Computed values

1. MnSn(PO4)2 [P21/m]: r²SCAN+U volume 12.3 Å³ per atom
2. Ba3BiN [P63/mmc]: r²SCAN+rVV10 energy of formation -1.08 eV per atom
3. BiSe3 [P-31m]: r²SCAN+D4 energy of formation -0.06 eV per atom
4. Pt2MoO7 [P21/c]: GGA-PBEsol energy of formation -1.10 eV per atom
5. Ba2SrPb2Sn4 [P-3m1]: r²SCAN+rVV10 shear modulus 21 GPa, Young's modulus 53 GPa
6. Zn3MoO6 [Pban]: r²SCAN net moment 0.00 μB per atom
7. tetragonal arsenic pentoxide: r²SCAN density 4.43 g/cm³, energy above competing phases -141 meV/atom, cohesive energy 4.01 eV/atom [measured: As2O5 (P212121): cohesive energy = 4.32 eV per atom; As2O5 (amorphous): density = 4.32 g/cm³ (298 K)]
8. Rb2PaHfTe6 [Fm-3m]: r²SCAN+rVV10 bulk modulus 46 GPa